{"formula": "Ni3AgAu2In6", "sg": "R-3", "case": "+4.5% biaxial strain in the (0001) plane", "xc": "PET-MAD-S 1.6 (machine-learned potential)", "remark": "without LO-TO splitting", "top zone-centre optical mode [cm⁻¹]": 230}
{"formula": "CuScAl4O8", "sg": "R3m", "xc": "r²SCAN+D3(BJ)", "remark": "without LO-TO splitting", "top zone-centre optical mode [cm⁻¹]": 772}
{"formula": "ordered Sr0.25Ca0.75O", "sg": "P-43m, no. 215", "xc": "r²SCAN+D4", "conduction-band effective mass [m_e]": 0.43}
{"formula": "Hf2MnRh", "sg": "P4/mmm", "case": "-0.8% uniaxial strain along [110]", "xc": "DFT (PBEsol)", "remark": "without LO-TO splitting", "top zone-centre optical mode [cm⁻¹]": 240}
{"formula": "tin tungsten sulfide SnWS4", "sg": "Cm, no. 8", "xc": "r²SCAN+rVV10+SOC", "enthalpy of formation [eV per atom]": -0.43}
{"formula": "Pd-Cu-In compound Pd2CuIn", "sg": "P4/mmm, no. 123", "xc": "r2SCAN meta-GGA", "elastic constant C13 [GPa]": 129.5, "elastic constant C33 [GPa]": 200.4, "elastic constant C44 [GPa]": 79.52, "polycrystalline Poisson's ratio ν (Hill average)": 0.329, "polycrystalline longitudinal sound velocity [km s⁻¹]": 4.667, "polycrystalline shear wave velocity [km s⁻¹]": 2.358}
{"formula": "Cs2Cd2F4BrCl", "sg": "I4mm, no. 107", "xc": "r2SCAN meta-GGA", "mass per unit volume [g/cc]": 4.367, "average nearest-neighbor distance [Å]": 2.441, "length of lattice vector a [Å]": 5.997, "cell length c [Å]": 14.42, "average distance from the Cs site to its 4 nearest neighbors [Å]": 2.970}
{"formula": "ordered In2.5Al0.5N2As", "sg": "P3m1, no. 156", "xc": "DFT (PBEsol)", "density of states within about 0.4 eV of the Fermi energy [states/eV per atom]": 0.191}
{"formula": "cesium scandium aluminum telluride Cs2ScAlTe4", "sg": "C2, no. 5", "xc": "DD-RSH-CAM", "theoretical E_gap [eV]": 3.62}
{"formula": "zirconium carbide Zr6C", "sg": "P-31m, no. 162", "xc": "HSE06 hybrid DFT", "cell volume per atom [Å³ per atom]": 21.2}
{"formula": "Mg2SnGeAs2P2", "sg": "C2", "xc": "DFT-LDA", "remark": "doubtful", "ε∞ (isotropic average)": 10.89, "polarization-averaged long-wavelength refractive index": 3.299}
{"formula": "Ni-Au-In compound Ni2AuIn", "sg": "P4/mmm, no. 123", "xc": "vdW-DF3-opt2", "remark": "without LO-TO splitting", "top zone-centre optical mode [cm⁻¹]": 220}